Crystal  Space group  Functional  Rigidity modulus [GPa]  Tensile modulus [GPa]  Poisson's ratio σ  Calculated density [g/cm³]  Modulus of hydrostatic compression [GPa]  Universal anisotropy index A^U  measured
CeNiC2  Amm2  DFT-r2SCAN  85.6  213  0.25  7.02  136  0.32  -
CaMg5Ag2  Immm  DFT-r2SCAN  16.1  42.9  0.33  3.35  41.1  4.0  -
La3VN5  I4/mcm  DFT-r2SCAN  58.4  153  0.31  6.60  130  0.39  -
Cu2NiF6  C2/m  r²SCAN+U  35.3  94.1  0.33  4.94  90.1  1.4  -
MgHfZrAg  P4mm  DFT-r2SCAN  46.6  118  0.26  7.95  82.1  0.99  -
ZrNi4Zn8  I4/mmm  DFT-r2SCAN  63.2  164  0.30  8.16  138  0.64  -
Ag8Al  I4/mmm  DFT-r2SCAN  30.1  82.5  0.37  9.65  106  1.8  -
Y5In4Ga  P4/mmm  DFT-r2SCAN  26.4  69.3  0.32  6.29  62.8  3.9  -
SrPt2Au4  I4/mmm  DFT-r2SCAN  36.1  99.6  0.38  15.7  137  1.2  -
AgSe2O5  C2/c  r²SCAN+rVV10  14.8  37.6  0.27  4.82  26.8  0.79  -
Mg3Ir2Al  Fd-3m  DFT-r2SCAN  65.9  166  0.26  8.01  116  0.04  -
Zn2P2S6 (zinc phosphorus trisulfide)  R-3  r²SCAN+rVV10  20.2  51.1  0.26  3.25  27.1  5.3  Zn2P2S6 (monoclinic, C2/m): density 3.24 g/cm³ (calculated from lattice parameters, X-ray)
CaScPt2  P4/mmm  DFT-r2SCAN  39.4  105  0.33  10.2  101  0.19  -
MgPdSn3  C2/m  DFT-r2SCAN  22.0  59.2  0.35  6.82  64.6  1.0  -
β-pentalithium aluminate  -  DFT-r2SCAN  56.2  139  0.24  2.27  87.5  0.14  Li5AlO4 (phase not stated): density 2.22 g/cm³
YC (yttrium monocarbide)  C2/m  r²SCAN+rVV10  41.6  104  0.25  4.68  59.5  2.1  -